the α-dicobalt silicide(013) surface was studied in DFT-r2SCAN, where its electron work function equals 4.83 eV.

the tetragonal Co5BeGa4(110) surface [No. 123] was studied in DFT-r2SCAN, where its electron work function equals 4.92 eV.

Within DFT-r2SCAN, the hexagonal KPt2Sn(0001) surface [No. 194] is found to have an electron work function of 1.55 eV.

Within DFT-r2SCAN, the orthorhombic Zr3Nb2MnGe3(001) surface [No. 71] is found to have an electron work function of 3.28 eV.